Calculated properties

Fe2AgGe (P3) was studied in r2SCAN (remark: the magnetic order is undecided), where its max. atomic moment equals 2.71 μB, its saturation magnetization equals 0.86 T, its Fermi-level spin polarization magnitude equals 11 % and its energy gain of the FM state over the most stable alternative spin configuration equals 0.0 meV per magnetic atom.
Pa2AsS (P4/mmm) was studied in r2SCAN, where its D_calc equals 10.40 g cm⁻³, its atomisation energy per atom equals 6.08 eV/atom and its electronic density of states at the Fermi level N(EF) equals 1.293 per eV per atom.